First-principles data

r2SCAN predicts that OsLi6N4 in P42/nmc, No. 137 has a calculated band-gap energy of 0.37 eV.

HSE06 predicts that Y6SeS5 in C2/m, No. 12 has a calculated band-gap energy of 0.00 eV.

r2SCAN predicts that V3Zr3C in Fd-3m, No. 227 has a calculated band-gap energy of 0.00 eV.

r2SCAN predicts that Rh2LaSrO6 in Pmn21, No. 31 has a calculated band-gap energy of 0.00 eV.

HSE06 predicts that layered lithium iron(III) oxide in R-3m, No. 166 has a calculated band-gap energy of 2.79 eV.

HSE06 predicts that BiPd2O4 in I41/a has a calculated band-gap energy of 0.00 eV.

HSE06 gives SrSO4 (strontium sulfate) in P21/c, No. 14 a calculated band-gap energy of 8.02 eV.

HSE06 predicts that Si64Se in P-43m has a calculated band-gap energy of 0.00 eV.